Simulation summary

Formula, Space group, System, Functional, Remark, Result
SiSn, C2/c, -1% biaxial strain in the (001) plane, hybrid DFT (HSE06), -, theoretical Eg 0.92 eV
Ge2C3, "R3m, rhombohedral", -, DFT (LDA), doubtful: it includes the strain energy of another functional's geometry, formation enthalpy 0.78 eV/atom
wurtzite InP, -, "uniaxial ε_[0001] = +2%, ε⊥ = 0", DFT (r2SCAN), -, frequency of the lowest Γ-point optical mode (negative values denote imaginary frequencies) 56.28 cm^-1
Sc2GeSiO7, "Cm, monoclinic", -, MACE-MPA-0 (machine-learned potential), -, mean atomic volume 12.3 Å³/atom